Calculated properties

ZrSiO4 (zirconium silicate) [No. 30], using the TiSiO4 cell parameters by HSE06 => theoretical smallest direct gap 6.202 eV
CdMnS2 [No. 25] by LDA (remark: not the ground state) => net moment 1.25 μB per atom
TaWNb2S8 [P3m1] by vdW-DF-cx (remark: doubtful: it includes the strain energy of another functional's geometry) => energy of formation -1.31 eV per atom
ScHfMo4 [No. 216], pressure: 5 GPa by PET-OMat-S (machine-learned potential) (remark: without LO-TO splitting) => top optical phonon 342 cm⁻¹